Calculated properties

Compound & Symmetry & System & Method & Remark & ΔE vs. the undeformed cell [meV per atom] \\
\hline
MgAl3 & Cmmm & under biaxial strain of -3% in the (001) plane & GGA-PBEsol & doubtful & 13.65 \\